First-principles data

Calculations on interstitial H in amorphous InGaZnO4 of low density (4.75 g/cm³) (168-atom sample no. 4) with HISS + transition-state theory with r2SCAN prefactors (remark: a learned potential made the glass; the activation energy is too high, to judge by measurements) yield a log10 of the defect's diffusivity in cm²/s (charge +1, at 100 °C) of -17.0, a log10 of the defect's diffusivity in cm²/s (charge +1, at 200 °C) of -13.8, a log10 of the defect's diffusivity in cm²/s (charge +1, at 300 °C) of -11.8 and a log10 of the defect's diffusivity in cm²/s (charge +1, at 400 °C) of -10.5. With r2SCAN ΔSCF on r2SCAN+rVV10 geometries, we obtain for a Mo atom (bonded to 2 O and 2 Cl, and to O of the surface) of intact adsorbed MoO2Cl2 on unfunctionalized (101̄0) face of ZnO in the wurtzite structure (surface coverage 0.75 nm⁻²) (remark: not checked against measurements; partly dissociated, with a bond stretched by over 18%; at best metastable, as a reacted form is lower; less sure, as electrons probably drifted into a level that the hole pulls down; less sure for a transition metal in a compound) a core-level Mo 3d5/2 binding-energy shift (relative to Mo bonded to 2 O and 2 Cl in gaseous MoO2Cl2) of -2.02 eV and a final-state (screening) part of the Mo 3d5/2 shift (relative to Mo bonded to 2 O and 2 Cl in gaseous MoO2Cl2) of -1.96 eV.